With r2SCAN shifted to the HSE06 gap, we obtain for CuAl5Se8 in C2 a refractive index n (λ → ∞) of 2.39, an ε∞ of 5.72, a refractive index n (λ = 589 nm) of 2.53, a static electronic birefringence of 0.009, a refractive-index anisotropy at 589 nm of 0.017 and a direct absorption onset at α = 1 μm⁻¹ of 2.66 eV.